DFT results

the reaction CH3CH* → CH3* + CH* on Al-terminated NiAl(100); optB88-vdW//rev-vdW-DF2 (remark: not checked against measurements); energy change of the surface reaction, each species adsorbed on its own: -0.45 eV